We ran HSE on the complex formed by calcium substituting for hafnium and calcium substituting for hafnium in monoclinic hafnium oxide (remark: the host may rearrange around Ca_Hf–Ca_Hf(-2)) and found that its metastable transition level above valence band (-2/-3) is 2.46 eV and its metastable transition level below conduction band (-2/-3) is 3.22 eV.